DFT results

With r2SCAN on r2SCAN+rVV10 geometries, we obtain for a surface Al atom (bonded to F and 3 O; 1.6 Å below the adsorbate-free surface's top heavy atom) beside intact adsorbed NH3 on amorphous Al$_2$O$_3$ surface with F at an areal density of 7.2 atoms/nm² (coverage 0.90 × 10¹⁴ cm⁻²) (remark: one small patch, and a learned potential made the glass; the surface is metastable, as it has a lower form; a bond of the surface opens) a Q$_{Bader}$ of Al (ground state) of 2.50 e and a final-state partial charge on Al from Bader analysis, including the charge of the core hole of 2.96 e.

With DFT-r2SCAN, we obtain for the (V$_\text{N}$ + Ga$_\text{Al}$) complex in AlN (aluminum nitride) (net charge +1 e) (remark: the vacancy's electrons may be shared out unevenly) an average Bader charge of 2 Al atoms 2.4 Å from the defect center of 2.15 e, an average Bader charge of 3 N atoms 2.4 Å from the defect center of -2.19 e, a Bader effective charge of an individual Al atom at a distance of 2.5 Å from the defect center of 2.23 e, a Bader effective charge of an individual N atom at a distance of 2.9 Å from the defect center of -2.41 e, a Bader effective charge of an individual Al atom at a distance of 2.9 Å from the defect center of 2.41 e and an average Bader charge of 2 N atoms 3.2 Å from the defect center of -2.41 e.

With r2SCAN on r2SCAN+rVV10 geometries, we obtain for a surface Al atom (bonded to 6 Ni and 2 Al, and to N of the adsorbate; 0.4 Å above the adsorbate-free surface's top heavy atom; one of 2 alike) beside intact adsorbed Ti(NMe2)4 on clean NiAl(110) (coverage 1.08 × 10¹⁴ cm⁻²) a Q$_{Bader}$ of Al (ground state) of 1.81 e and a final-state partial charge on Al from Bader analysis, including the charge of the core hole of 0.44 e.

Calculations on a surface Al atom (bonded to 6 Ru and 3 Al, and to S of the adsorbate; level with the adsorbate-free surface's top heavy atom) beside adsorbed atomic S on bare RuAl(110) (coverage 1.00 per nm²) with r2SCAN on r2SCAN+rVV10 geometries yield a Q$_{Bader}$ of Al (ground state) of 1.90 e and a final-state partial charge on Al from Bader analysis, including the charge of the core hole of 0.61 e.

With DFT-r2SCAN, we obtain for substitutional Al solute on the C site at a coherent (111) twin boundary in SiC (F$\bar{4}$3m) (rotation twin, q = -1) a Bader charge of Al at the site nearest the fault plane of 2.04 e, a nearest-neighbour distance of Al at the site closest to the fault plane of 2.178 Å, a QTAIM charge of Al at a site remote from the fault of 2.06 e and an Al nearest-neighbour distance far from the fault plane of 2.18 Å.

Calculations on one Al atom on free-standing pristine monolayer 1H-NbS2 (where it lands) with rev-vdW-DF2 yield a net atomic charge of Al from Bader analysis of 1.54 e, an atomic moment of aluminum by Hirshfeld analysis of 0.55 μB, a total magnetization of 1.01 μB, a closest Al–S distance of 2.33 Å and a closest Al–Nb distance of 2.96 Å.

Calculations on an extra Al atom in amorphous Si4O5N2 (charge 0, mean over cells' lowest sites) with DFT-r2SCAN (remark: a learned potential made the glass; charge or spin leaves the guest in some cells) yield a net atomic charge of Al from Bader analysis of 2.05 e and a total magnetization of 1 μB.

Calculations on interstitial Al diffusion in Ta$_5$N$_6$ (tantalum nitride) (P6$_3$/mcm) with DFT-r2SCAN yield a Bader charge on Al at the saddle point of 2.53 e, an Al magnetic moment at the saddle point of 0.0 μB, a V$_{rel}$ (saddle point) of 7.1 Å^3 and a nearest aluminum-nitrogen distance at the transition state of 1.97 Å.